DFT results

transition-state theory on HSE06-D3(BJ)//r2SCAN+rVV10 run on a-Si3N4 with an areal density of 4.3 per nm² for NH2 and 4.3 per nm² for NH, reaction [C5H7O2]* + Ru(dmbd)(CO)3 → [C5H7O2]Ru(dmbd)(CO)2* + CO (Ru(dmbd)(CO)3 = tricarbonyl(2,3-dimethylbutadiene)ruthenium) at a full inhibitor layer of acetylacetone (enol) (bound by Hacac + NH2* → C5H7O2* + NH3; 3.4 per nm²), 10 Pa gas pressure, 1.16 nm² cell (remark: not checked against measurements; an unconfirmed saddle; its edge-sharing tetrahedra may be unusually reactive; one patch of a glass that a learned potential made; the slab has a lower form; with estimated vibrations) finished: base-10 logarithm of the per-site net rate in s⁻¹ at 150 °C, assuming no competing reactions = -14.3, base-10 logarithm of the per-site net rate in s⁻¹ at 250 °C, assuming no competing reactions = -11.7, base-10 logarithm of the per-site net rate in s⁻¹ at 350 °C, assuming no competing reactions = -9.9
transition-state theory on HSE06-D3(BJ)//r2SCAN+rVV10 run on amorphous Al2O3 with 7.2 OH/nm², reaction [C6H6N]* + Mo(MeCp)(CO)2(NO) → [C6H6N]Mo(MeCp)(CO)(NO)* + CO (Mo(MeCp)(CO)2(NO) = dicarbonyl(methylcyclopentadienyl)(nitrosyl)molybdenum) at a full inhibitor layer of aniline (bound by aniline + OH* → C6H6N* + H2O; 4.5 per nm²), 10 Pa gas pressure, 1.11 nm² cell (remark: not checked against measurements; from a constrained structure, not a true saddle; one patch of a glass that a learned potential made; the final products' energy is unknown; the slab has a lower form; with estimated vibrations) finished: base-10 logarithm of the per-site net rate in s⁻¹ at 150 °C, assuming no competing reactions = -54.5, base-10 logarithm of the per-site net rate in s⁻¹ at 250 °C, assuming no competing reactions = -44.6, base-10 logarithm of the per-site net rate in s⁻¹ at 350 °C, assuming no competing reactions = -37.8
transition-state theory on rev-vdW-DF2//r2SCAN+rVV10 run on amorphous HfO2 with 6.7 OH/nm², reaction O-H* + HfCp(NMe2)3 → O-Hf(C5H5)(NMe2)2* + HNMe2 (HfCp(NMe2)3 = (cyclopentadienyl)tris(dimethylamido)hafnium) at a full inhibitor layer of trichloro(propyl)silane (bound by Si(nPr)Cl3 + H* → SiC3H7Cl2* + HCl; 2.5 per nm²), 10 Pa gas pressure, 1.19 nm² cell (remark: not checked against measurements; a higher saddle may lie on the way; a spectator ligand has slipped on or left its metal; an unconfirmed saddle; one patch of a glass that a learned potential made; with estimated vibrations) finished: base-10 logarithm of the per-site net rate in s⁻¹ at 150 °C, assuming no competing reactions = -32.6, base-10 logarithm of the per-site net rate in s⁻¹ at 250 °C, assuming no competing reactions = -27.7, base-10 logarithm of the per-site net rate in s⁻¹ at 350 °C, assuming no competing reactions = -24.4
transition-state theory on rev-vdW-DF2//r2SCAN+rVV10 run on amorphous SiO2 with 4.1 OH per nm², reaction O-H* + RuCpEt(CO)2 → O-RuEt(CO)2* + CpH (RuCpEt(CO)2 = dicarbonyl(cyclopentadienyl)(ethyl)ruthenium) at a full inhibitor layer of (dimethylamino)trimethylsilane (bound by SiMe3(NMe2) + H* → SiC3H9* + C2H7N; 2.8 per nm²), less one molecule per cell,, 1.45 nm² cell, gas at 10 Pa (remark: not checked against measurements; one patch of a glass that a learned potential made; the slab has a lower form; with estimated vibrations) finished: base-10 logarithm of the per-site net rate in s⁻¹ at 150 °C, assuming no competing reactions = -16.3, base-10 logarithm of the per-site net rate in s⁻¹ at 250 °C, assuming no competing reactions = -13.1, base-10 logarithm of the per-site net rate in s⁻¹ at 350 °C, assuming no competing reactions = -11.1
transition-state theory on rev-vdW-DF2//r2SCAN+rVV10 run on Cu (111), bare, reaction [C8H17S]* + Hf(NMe2)4 → NMe2* + [C8H17S]Hf(NMe2)3 (Hf(NMe2)4 = tetrakis(dimethylamido)hafnium) at a full inhibitor layer of 1-octanethiol (bound by OctSH → C8H17S* + ½ H2; 6.1 per nm²), less one molecule per cell,, 10 Pa gas pressure, 1.48 nm² cell (remark: not checked against measurements; from a constrained structure, not a true saddle; the final products' energy is unknown; with estimated vibrations) finished: base-10 logarithm of the per-site net rate in s⁻¹ at 150 °C, assuming no competing reactions = -73.6, base-10 logarithm of the per-site net rate in s⁻¹ at 250 °C, assuming no competing reactions = -60.6, base-10 logarithm of the per-site net rate in s⁻¹ at 350 °C, assuming no competing reactions = -51.7
transition-state theory on optB88-vdW//r2SCAN+rVV10 run on Ru (0001), bare, reaction Ru(tmm)(CO)3 → Ru(tmm)(CO)2* + CO* (Ru(tmm)(CO)3 = tricarbonyl(trimethylenemethane)ruthenium) at a full inhibitor layer of benzaldehyde (bound by benzaldehyde → C7H5O* + ½ H2; 2.5 per nm²), 10 Pa gas pressure, 1.57 nm² cell (remark: not checked against measurements; a spectator ligand has slipped on or left its metal; from a constrained structure, not a true saddle; other bonds change too; the inhibitors move aside, over an unknown barrier; the product can fall back, so it assumes a further step that takes 1 s; the top may be a constrained point on the way into the layer; with estimated vibrations) finished: base-10 logarithm of the per-site net rate in s⁻¹ at 150 °C, assuming no competing reactions = -23.5, base-10 logarithm of the per-site net rate in s⁻¹ at 250 °C, assuming no competing reactions = -19.2, base-10 logarithm of the per-site net rate in s⁻¹ at 350 °C, assuming no competing reactions = -17.6
transition-state theory on optB88-vdW//r2SCAN+rVV10 run on clean TiN (100) facet, reaction Ru(dmbd)(CO)3 → Ru(CO)3* + dmbd* (Ru(dmbd)(CO)3 = tricarbonyl(2,3-dimethylbutadiene)ruthenium) at a full inhibitor layer of acetic acid (bound by AcOH → C2H3O2* + ½ H2; 5.6 per nm²), 10 Pa gas pressure, 1.78 nm² cell (remark: not checked against measurements; from a constrained structure, not a true saddle; its electronic state is in doubt; the final products' energy is unknown; with estimated vibrations) finished: base-10 logarithm of the per-site net rate in s⁻¹ at 150 °C, assuming no competing reactions = -46.8, base-10 logarithm of the per-site net rate in s⁻¹ at 250 °C, assuming no competing reactions = -38.5, base-10 logarithm of the per-site net rate in s⁻¹ at 350 °C, assuming no competing reactions = -32.9
transition-state theory on r2SCAN+rVV10 run on bare W(110), reaction Hf(OiPr)4 → C12H27HfO4* + H* (by C-H scission; Hf(OiPr)4 = tetraisopropoxohafnium) at a full inhibitor layer of aniline (bound by aniline → C6H6N* + ½ H2; 2.0 per nm²), 1.48 nm² cell, gas at 10 Pa (remark: not checked against measurements; assumes that the H is carried off; no path to this product was searched; with estimated vibrations) finished: base-10 logarithm of the per-site net rate in s⁻¹ at 150 °C, assuming no competing reactions = -4.0, base-10 logarithm of the per-site net rate in s⁻¹ at 250 °C, assuming no competing reactions = -0.8, base-10 logarithm of the per-site net rate in s⁻¹ at 350 °C, assuming no competing reactions = -0.1
transition-state theory on optB88-vdW//r2SCAN+rVV10 run on amorphous Ta2O5 with 4.7 OH/nm², reaction EtOH → OEt* + H* (by O-H scission; EtOH = ethanol), 10 Pa gas pressure, 1.27 nm² cell (remark: r2SCAN+rVV10 missed its lab check on sticking probabilities; a lower path may exist; one patch of a glass that a learned potential made; the product can fall back, so it assumes a further step that takes 1 s; the slab has a lower form; with estimated vibrations) finished: base-10 logarithm of the per-site net rate in s⁻¹ at 150 °C, assuming no competing reactions = -1.8, base-10 logarithm of the per-site net rate in s⁻¹ at 250 °C, assuming no competing reactions = -3.4, base-10 logarithm of the per-site net rate in s⁻¹ at 350 °C, assuming no competing reactions = -5.0, base-10 logarithm of the per-site net rate in s⁻¹ at 450 °C, assuming no competing reactions = -6.2
transition-state theory on optB88-vdW//r2SCAN+rVV10 run on bare C54-TiSi2(001) slab, reaction MoO2Cl2 → MoO2Cl* + Cl* at a full inhibitor layer of pyridine (bound by pyridine → C5H4N* + H*; 3.8 per nm²), less one molecule per cell,, 10 Pa gas pressure, 1.57 nm² cell (remark: not checked against measurements; from a constrained structure, not a true saddle; other bonds change too; the slab has a lower form; with estimated vibrations) finished: base-10 logarithm of the per-site net rate in s⁻¹ at 250 °C, assuming no competing reactions = 4.2, base-10 logarithm of the per-site net rate in s⁻¹ at 400 °C, assuming no competing reactions = 4.2, base-10 logarithm of the per-site net rate in s⁻¹ at 550 °C, assuming no competing reactions = 4.1
transition-state theory on ωB97M-V//r2SCAN+rVV10 run on a-Si2N2O surface with 1.7 NH2 nm⁻², 3.4 OH nm⁻² and 3.4 NH nm⁻², reaction N-H* + Ru(EtCp)2 → N-Ru(EtCp)* + EtCpH (Ru(EtCp)2 = bis(ethylcyclopentadienyl)ruthenium), 10 Pa gas pressure, 1.18 nm² cell (remark: r2SCAN+rVV10 missed its lab check on sticking probabilities; an upper limit; its edge-sharing tetrahedra may be unusually reactive; one patch of a glass that a learned potential made; the slab has a lower form; with estimated vibrations) finished: base-10 logarithm of the per-site net rate in s⁻¹ at 150 °C, assuming no competing reactions = -20.5, base-10 logarithm of the per-site net rate in s⁻¹ at 250 °C, assuming no competing reactions = -16.5, base-10 logarithm of the per-site net rate in s⁻¹ at 350 °C, assuming no competing reactions = -14.0, base-10 logarithm of the per-site net rate in s⁻¹ at 450 °C, assuming no competing reactions = -12.3
transition-state theory on optB88-vdW//r2SCAN+rVV10 run on Mo(110), with half a layer of O in threefold hollows (2×1), reaction aniline → C6H6N* + H* (by C-H scission, on the surface's metal atoms), 1.12 nm² cell, gas at 10 Pa (remark: r2SCAN+rVV10 missed its lab check on sticking probabilities; assumes that the H is carried off; with estimated vibrations) finished: base-10 logarithm of the per-site net rate in s⁻¹ at 150 °C, assuming no competing reactions = -1.1, base-10 logarithm of the per-site net rate in s⁻¹ at 250 °C, assuming no competing reactions = -0.1, base-10 logarithm of the per-site net rate in s⁻¹ at 350 °C, assuming no competing reactions = -0.3, base-10 logarithm of the per-site net rate in s⁻¹ at 450 °C, assuming no competing reactions = -0.4